| crystal | case | functional | remark | ¹⁷O C_Q [MHz] |
|---|---|---|---|---|
| amorphous gallium-zinc oxide (1:5 Ga:Zn) | O atom (bonded to 4 Zn; 2.76 Å from the defect) at interstitial H (charge -1; as H on metal; nearest metals Zn at 1.7 Å, Zn at 1.7 Å, Zn at 2.2 Å, Zn at 2.8 Å and Zn at 3.4 Å) | HSE06 on r2SCAN geometries | such values missed their lab check; a learned potential made the glass; usually not the lowest form at this charge | -1.86 |